First-principles data

ZrPt5As (P4/mmm) / r²SCAN / heat of formation: -0.76 eV atom⁻¹
CsRbHfO3 (Cmcm) / r²SCAN / heat of formation: -2.68 eV atom⁻¹